DFT results

| compound | system | theory | remark | result |
|---|---|---|---|---|
| amorphous SiO2 bearing 1.4 free OH groups per nm² | ligand transfer O* + SOCl2 → O-SOCl* + Cl*, which hands Cl to a top Si atom (originally bonded to 4 O), 1.45 nm² supercell | ωB97M-V//r2SCAN+rVV10 | not checked against measurements; one patch of a glass that a learned potential made; the barrier may be largely the molecule's release from another site; the site is in a strained three-membered ring; the surface is metastable, as it has a lower form | reaction barrier with respect to the adsorbed reactant 1.90 eV; transition state energy with respect to the separated reactants 1.07 eV; E_a,rev 2.53 eV; highest overall barrier between any state and a later state on the energy profile 1.90 eV |
| otherwise Br-covered Si(001)-2×1 | reaction Si2H6(g) → Si2H5* + H* (dissociative adsorption) at the two atoms of one dimer (bare Si and bare Si), 2.36 nm² cell | HSE06-D3(BJ)//r2SCAN+rVV10 with a CCSD(T) cluster correction | r2SCAN+rVV10 missed its lab check on barriers | activation energy with respect to the adsorbed reactant 0.28 eV; E_TS relative to separated reactants -0.36 eV; reverse reaction barrier 2.12 eV; energetic span δE, max(E_j − E_i) with state j after state i 0.28 eV |